{"compound": "FeCo4Ni", "space_group": "P3m1", "system": "under +1% of biaxial strain in the (0001) plane", "method": "rSCAN", "density of electronic states g(E) within roughly 0.4 eV on either side of the Fermi level [states/eV per atom]": 0.741, "degree of spin polarisation around EF [%]": -65.00, "largest local spin magnetic moment μ_spin [μB]": 2.794}
{"compound": "WC-type TaC", "space_group": "P-6m2", "method": "LAK", "density of electronic states g(E) within roughly 0.4 eV on either side of the Fermi level [states/eV per atom]": 0.740}
{"compound": "AlGaNi2", "space_group": "Fm-3m", "method": "r2SCAN+rVV10", "density of electronic states g(E) within roughly 0.4 eV on either side of the Fermi level [states/eV per atom]": 0.450}
{"compound": "Cd2EuAs2", "space_group": "P-3m1", "method": "r2SCAN", "density of electronic states g(E) within roughly 0.4 eV on either side of the Fermi level [states/eV per atom]": 0.301, "degree of spin polarisation around EF [%]": 79.28, "largest local spin magnetic moment μ_spin [μB]": 6.833}
{"compound": "1T-TiSe2", "system": "neutral F_i center, calculated in a cell of 27 atoms", "method": "r2SCAN+D3(BJ)", "density of electronic states g(E) within roughly 0.4 eV on either side of the Fermi level [states/eV per atom]": 0.201}
{"compound": "Mg14SiBi", "space_group": "Amm2", "method": "r2SCAN", "density of electronic states g(E) within roughly 0.4 eV on either side of the Fermi level [states/eV per atom]": 0.426}
{"compound": "Ga2InAu3Sb2", "space_group": "Pmm2", "method": "PBEsol", "density of electronic states g(E) within roughly 0.4 eV on either side of the Fermi level [states/eV per atom]": 0.372}
{"compound": "fcc Pt", "system": "Zn_Pt center, 1-in-27 replacement", "method": "r2SCAN", "density of electronic states g(E) within roughly 0.4 eV on either side of the Fermi level [states/eV per atom]": 1.299}
{"compound": "beta-tin Si", "system": "As_Si center, 1-in-32 replacement", "method": "PBE", "density of electronic states g(E) within roughly 0.4 eV on either side of the Fermi level [states/eV per atom]": 0.381}
{"compound": "NbW2C2N", "space_group": "P3m1", "system": "neutral C interstitial, 24-atom cell", "method": "LDA", "density of electronic states g(E) within roughly 0.4 eV on either side of the Fermi level [states/eV per atom]": 0.227}
{"compound": "A15 PtMo3", "system": "Au_Pt center, x_Au = 25%", "method": "TPSS", "density of electronic states g(E) within roughly 0.4 eV on either side of the Fermi level [states/eV per atom]": 0.900}
{"compound": "Si6CGe5", "space_group": "P3m1", "system": "V substituting for Si (site 6 of 6), 1 in 18", "method": "r2SCAN", "density of electronic states g(E) within roughly 0.4 eV on either side of the Fermi level [states/eV per atom]": 0.139, "degree of spin polarisation around EF [%]": 17.92, "cell spin magnetic moment [μB]": 1.765, "largest local spin magnetic moment μ_spin [μB]": 1.824}
{"compound": "TiZr3C4", "space_group": "Pm-3m", "system": "neutral V_Zr center, calculated in a cell of 32 atoms", "method": "rev-vdW-DF2", "density of electronic states g(E) within roughly 0.4 eV on either side of the Fermi level [states/eV per atom]": 0.268}
{"compound": "Ga4C", "space_group": "R-3m", "system": "neutral V_C center (4-fold site), calculated in a cell of 30 atoms", "method": "PBEsol", "density of electronic states g(E) within roughly 0.4 eV on either side of the Fermi level [states/eV per atom]": 0.267}
{"compound": "η-Hf3N2", "system": "neutral V_Hf center (3-fold site), calculated in a cell of 35 atoms", "method": "PBE", "density of electronic states g(E) within roughly 0.4 eV on either side of the Fermi level [states/eV per atom]": 0.457}
{"compound": "Si3CGe2", "space_group": "Imm2", "system": "Ga_Si center (next to 2 C), (001) biaxial strain ε∥ = +1.6% (ordered-cell indexing), 16.7% Ga", "method": "GFN1-xTB (tight binding)", "density of electronic states g(E) within roughly 0.4 eV on either side of the Fermi level [states/eV per atom]": 0.245}